Task: estimate the HSE06 ΔSCF on r2SCAN geometries result for C on Al's site next to a vacancy of O in alpha-Al2O3 in R-3c (charge +3, atom: O with 1 C at 1.29 Å and 2 Al at 2.00 to 2.01 Å, 1.3 Å from the defect) (remark: such values missed their lab check).
Answer: O 1s core-level shift relative to the perfect crystal 3.56 eV

Q: What does r2SCAN ΔSCF give for an O atom (neighbours Zn at 2.00 Å (which has 4 O), Zn at 2.00 Å (3 O), Zn at 2.03 Å (4 O), In at 2.19 Å (6 O); 2.61 Å from the defect) at interstitial H (charge -1; as H on metal; nearest metals Zn at 1.7 Å, Zn at 1.7 Å, In at 2.7 Å, In at 3.0 Å and Zn at 3.0 Å) in amorphous In-Zn-O with In:Zn = 1:5 (remark: not checked against measurements; a learned potential made the glass; usually not the lowest form at this charge; without the cell's charged background, about 0.2 eV higher per unit of positive charge)?
A: The oxygen 1s core-level binding energy minus its mean value in the film without defects is -0.26 eV.

Q: What does PBEsol ΔSCF on r2SCAN geometries give for the complex formed by a Si-site vacancy and an O-site vacancy (V$_{Si}$–V$_{O}$) in alpha-quartz SiO$_2$ (charge -2, atom: O with 1 Si at 1.54 Å, 1.8 Å from the defect) (remark: such values missed their lab check)?
A: The O 1s core-level shift relative to the perfect crystal is -5.34 eV.

Task: estimate the r2SCAN ΔSCF result for an O atom (neighbours Ga at 1.81 Å (which has 4 O), Zn at 1.99 Å (4 O), In at 2.06 Å (4 O); 1.8 Å from the defect) at an O vacancy (charge +2; the missing O was bonded to 3 In and 1 Ga; nearest metals Ga at 2.1 Å, In at 2.4 Å, In at 2.4 Å, In at 2.6 Å and In at 3.1 Å) in InGaZnO$_4$ (amorphous, low density, 5.53 g/cm³) (remark: not checked against measurements; a learned potential made the glass; without the cell's charged background, about 0.2 eV higher per unit of positive charge).
Answer: oxygen 1s core-level binding energy minus its mean value in the film without defects 0.86 eV